Q: What does DFT (PBEsol) give for a neutral V_Ga center (next to 2 Ni) in Ga4NiCa (Pmma) (24 atoms per supercell, pure elements as reference)?
A: The formation energy is 0.74 eV.

Q: What does HSE06 hybrid DFT give for a neutral Se_Te center in a sheet of Zr2Se3Te (36 atoms per supercell, pure elements as reference) (remark: doubtful: it includes the strain energy of another functional's geometry)?
A: The formation energy is -0.72 eV.

Task: estimate the optB88-vdW result for a neutral Mo_Se center (site 4 of 4) in Mo2WNbSe8 (Imm2) (24 atoms per supercell, pure elements as reference) (remark: doubtful: it includes the strain energy of another functional's geometry).
Answer: formation energy 3.48 eV

Task: estimate the optB86b-vdW result for a neutral Si_i center in tugtupite (AlBeNa4Si4O12Cl) (46 atoms per supercell, pure elements as reference) (remark: doubtful: it includes the strain energy of another functional's geometry).
Answer: formation energy 4.20 eV

Task: estimate the DFT (PBEsol) result for a neutral V_Pd center (next to 2 Ca and 10 Pd) in Pd7Ca (Fm-3m) (32-atom cell, Pd-rich growth conditions) (remark: doubtful).
Answer: formation energy 1.16 eV

Task: estimate the BEEF-vdW result for a neutral V_Mn center (11-fold site) in Mn6CaAs4 (P-6m2) (33 atoms per supercell, pure elements as reference) (remark: not the ground state; doubtful: it includes the strain energy of another functional's geometry).
Answer: formation energy 0.98 eV

Q: What does DFT (PBEsol) give for a neutral Ni_Cu center in InCuNiHf (P-3m1) (32 atoms per supercell, pure elements as reference)?
A: The formation energy is -0.39 eV.

Task: estimate the r2SCAN+SOC result for a neutral Ag_Sc center (8-fold site) in AlCuAg2Sc4 (R-3m) (32 atoms per supercell, pure elements as reference).
Answer: formation energy 0.95 eV

Q: What does r2SCAN meta-GGA give for a neutral N vacancy (site 3 of 8) in In4GaAl3N8 (Cm) (32-atom cell, from the pure elements)?
A: The formation energy is 4.21 eV.

Task: estimate the DFT (PBEsol) result for a neutral v_Sb center (next to 10 Ti) in VTi10Sb5 (C2) (32 atoms per supercell, pure elements as reference).
Answer: formation energy 3.93 eV

Q: What does GAM give for a neutral V_P center (site 3 of 3) in In6P3AsSb2 (Pm) (24 atoms per supercell, pure elements as reference) (remark: doubtful: it includes the strain energy of another functional's geometry)?
A: The formation energy is 1.57 eV.

Q: What does HSE06 hybrid DFT give for a neutral Cl interstitial in Rb2PdF2Cl2 (Pmm2) (28-atom cell, from the pure elements) (remark: doubtful: it includes the strain energy of another functional's geometry)?
A: The formation energy is 1.34 eV.

Task: estimate the r2SCAN+rVV10 result for a neutral V_Nb center in Nb2SrKO6F (Immm) (44 atoms per supercell, pure elements as reference).
Answer: formation energy 13.74 eV

Task: estimate the r2SCAN meta-GGA result for a neutral B interstitial in TaW7 (R-3m) (32-atom cell, W-rich).
Answer: formation energy 2.10 eV

Q: What does optPBE-vdW give for a neutral Sb_In center (next to 3 P and 1 Sb) in Ga4In2P3Sb3 (P3m1) (48 atoms per supercell, pure elements as reference) (remark: doubtful: it includes the strain energy of another functional's geometry)?
A: The formation energy is 1.95 eV.

Q: What does HSE06 hybrid DFT give for a neutral S_Pd center in PdGeS (Pca2_1) (24 atoms per supercell, pure elements as reference) (remark: doubtful: it includes the strain energy of another functional's geometry)?
A: The formation energy is 1.55 eV.

Task: estimate the r2SCAN meta-GGA result for a neutral Sn-on-Ag antisite in Ag3SnSe3 (R-3) (28-atom cell, from the pure elements).
Answer: formation energy -0.29 eV

Q: What does MS1 give for a neutral V_S center in AlAuS2 (R-3m) (64 atoms per supercell, pure elements as reference) (remark: doubtful: it includes the strain energy of another functional's geometry)?
A: The formation energy is 2.00 eV.

Task: estimate the r2SCAN meta-GGA result for a neutral V_Cd center in CdAgLaP2 (P3m1) (45 atoms per supercell, pure elements as reference).
Answer: formation energy 2.24 eV

Task: estimate the HSE06 hybrid DFT result for a neutral V_Cu center (site 1 of 4) in InCu6Si (Pmm2) (32 atoms per supercell, pure elements as reference) (remark: doubtful: it includes the strain energy of another functional's geometry).
Answer: formation energy 0.74 eV

Q: What does SevenNet-0 (machine-learned potential) give for a neutral V_Ti center (6-fold site) in Al6Ti7 (R-3m) (52-atom cell, Al-rich growth conditions)?
A: The formation energy is 0.08 eV.

Q: What does PET-OMat-S (machine-learned potential) give for a neutral In_i center in Ga2InB2As5 (Cm) (30 atoms per supercell, pure elements as reference)?
A: The formation energy is 1.23 eV.

Task: estimate the r2SCAN meta-GGA result for a neutral Ag interstitial in Ag2Te3Mo3O16 (C2) (24-atom cell, from the pure elements).
Answer: formation energy 1.96 eV

Task: estimate the rVV10 result for a neutral V_Se center (site 1 of 5) in W2Ta2S3Se5 (P3m1) (48 atoms per supercell, pure elements as reference).
Answer: formation energy 3.14 eV